When hexagonal Y(O2)F (P-6m2) (element: O, hole: whole) is calculated with r2SCAN, with a whole hole, the first inflection of the O K edge with a whole hole is 531.6 eV, the first peak of the O K edge with a whole hole is 532.0 eV, the cross-section at the first peak of the O K edge with a whole hole is 4.880 Mb and the tallest peak of the O K edge with a whole hole is 532.0 eV.
We ran r2SCAN, with a whole hole on (OF2)(SF6) (P1) (element: O, hole: whole) and found that its first inflection of the O K edge with a whole hole is 533.9 eV, its first peak of the O K edge with a whole hole is 534.3 eV, its cross-section at the first peak of the O K edge with a whole hole is 11.769 Mb and its tallest peak of the O K edge with a whole hole is 534.3 eV.
When spinel CoRh2O4 (element: O, hole: whole) is calculated with r2SCAN, with a whole hole, the first inflection of the O K edge with a whole hole is 531.0 eV, the first peak of the O K edge with a whole hole is 531.6 eV, the cross-section at the first peak of the O K edge with a whole hole is 1.803 Mb and the tallest peak of the O K edge with a whole hole is 531.6 eV.
We ran r2SCAN, with a whole hole on Cu2SO4 (Fddd) (element: O, hole: whole) and found that its first inflection of the O K edge with a whole hole is 534.1 eV, its first peak of the O K edge with a whole hole is 536.9 eV, its cross-section at the first peak of the O K edge with a whole hole is 1.898 Mb and its tallest peak of the O K edge with a whole hole is 536.9 eV.